Calculated properties

With r2SCAN, we obtain for Ca4AgGa [P4/mmm] a reflectivity (450 nm) of 53 %, a reflectivity (550 nm) of 69 %, a reflectivity (633 nm) of 74 % and a reflectivity (650 nm) of 76 %.
Calculations on ytterbium dodecaboride [Fm-3m, no. 225] with r2SCAN yield a reflectivity (450 nm) of 32 %, a reflectivity (550 nm) of 34 %, a reflectivity (633 nm) of 36 % and a reflectivity (650 nm) of 36 %.